[ωB97X-D3(BJ)] an intermediate of the gas-phase ligand exchange Co(CH2CHCH2)(CO)3 + Al(C2H5)3 → Co(C2H5)(CO)3 + Al(CH2CHCH2)(C2H5)2, singlet, with both the old and the new bonds: r(Co–C) of the scissile bond = 2.03 Å, Co-C Mayer bond order (bond broken by the reaction) = 0.93, r(Al–C) of the scissile bond = 2.00 Å, Al-C Mayer bond order (bond broken by the reaction) = 0.89, Co-C internuclear distance for the bond formed in going from reactants to products = 2.45 Å, Mayer bond order of the new Co–C bond made by the reaction = 0.21